hydroxylated α-cristobalite SiO₂(101) (single silanols, 4.9 OH/nm²), band of the bend of OH bonded to Si (mixed with the Si-O stretch of OH bonded to Si; motion of the slab's own bonds; the higher in wavenumber of 2 such; one mode per cell) at the reacting site after the step Mg-O-H* + HfCl4 → Mg-O-HfCl3* + HCl (earlier: MgCp2 binds at O-H and loses Cp as CpH, then H2O replaces the grafted group's Cp with OH, releasing CpH), cell area 1.6 nm² | PBEsol (remark: such values missed their lab check in r2SCAN+rVV10; the product may have lower forms) | harmonic frequency ω: 954 cm^-1
orthorhombic HfO₂ in Pca2₁, no. 29, zirconium–oxygen complex (Zr_Hf–Oᵢ), charge 0, at a 3-fold site of O, C1 symmetry, local vibrational mode: the only one, mainly a stretch of O-O | RPBE at r2SCAN's lattice (remark: its lab check passed, but had no case like this) | harmonic frequency ω: 911 cm^-1
amorphous InGaZnO4 with 6.9 OH per nm², band of the skeletal bend at Al bonded to two Cl and two O (mixed with the Al-Cl stretch of Cl bonded to Al and In; Zn-O stretch of O bonded to Al and two Zn; one mode per cell) at the reacting site before the step O-AlCl2* + H2O → O-AlCl(OH)* + HCl (earlier: AlCl3 monomer binds at O-H and loses Cl as HCl), 1.2 nm² cell | rev-vdW-DF2 (remark: such values missed their lab check in r2SCAN+rVV10; one small patch, and a learned potential made the glass; less sure, as it couples to atoms that were held) | harmonic frequency ω: 429 cm^-1
w-AlN, germanium–nitrogen complex (Ge_Al–Nᵢ), charge -2, Cs symmetry, local vibrational mode: the 2nd highest of 2 | RPBE at r2SCAN's lattice (remark: may lie within the host's longitudinal optical band) | harmonic frequency ω: 929 cm^-1
Ru(0001), with a quarter layer of O in hcp hollows (2×2), band of the bend of CH bonded to two C and Pt (mixed with the C-C stretch of CH bonded to two C and Pt; the 3rd highest in wavenumber of 7 such; 2 modes per cell) at the reacting site after the step Pt(MeCp)Me3 → Pt(MeCp)Me2* + Me*, 1.0 nm² cell | r2SCAN+rVV10 (remark: such values missed their lab check in r2SCAN+rVV10; the product may have lower forms) | intensity-weighted mean harmonic frequency: 1057 cm^-1
H-terminated Si(100)-(2×1) (one H per dimer atom), band of the O-C stretch of CH3 bonded to O (mixed with the symmetric Hf-O stretch of O bonded to C and Hf; the higher in wavenumber of 2 such; one mode per cell) at the reacting site after the step Si-H* + Hf(OMe)4 → Si-Hf(OMe)3* + MeOH, cell area 1.2 nm² | r2SCAN+rVV10 (remark: the product may have lower forms) | harmonic frequency ω: 1223 cm^-1 | harmonic wavenumber after deuteration (H → D): 1219 cm^-1
bare Cu(111) surface, band of the bend of CH bonded to two C and Cu (the 8th highest in wavenumber of 8 such; one mode per cell) at the reacting site after the step RuCp2 → Ru(C5H5)* + C5H5*, cell area 0.9 nm² | r2SCAN+rVV10 (remark: such values missed their lab check in r2SCAN+rVV10; the product may have lower forms) | harmonic frequency ω: 692 cm^-1 | harmonic wavenumber after deuteration (H → D): 511 cm^-1
diamond-cubic Ge, carbon–silicon complex (C_Ge–Si_Ge), at the measured lattice, charge 0, C3v symmetry, local vibrational mode: the highest of 4, mainly a stretch of Si-C | RPBE | harmonic frequency calculated in the 64-atom host supercell with one k-point: 598 cm^-1
a-Si₃N₄ with NH₂ and NH surface densities of 4.3 and 4.3 nm⁻², band of the umbrella of CH3 bonded to Si (3 modes per cell) at the reacting site after the step N-H* + SiMe3(NMe2) → N-SiMe3* + HNMe2, cell area 1.2 nm² | PBEsol (remark: such values missed their lab check in r2SCAN+rVV10; one small patch, and a learned potential made the glass; the product may have lower forms) | intensity-weighted mean harmonic frequency: 1201 cm^-1
wurtzite GaN in P63mc, Cd on Ga's site next to interstitial F, charge -1, C1 but nearly Cs symmetry, local vibrational mode: the 2nd highest of 8, mostly of atoms other than the defect's F | r2SCAN | harmonic frequency ω: 790 cm^-1 | mode wavenumber in the harmonic approximation (one N 2.33 Å from the defect's F labelled as ¹⁵N rather than ¹⁴N): 771 cm^-1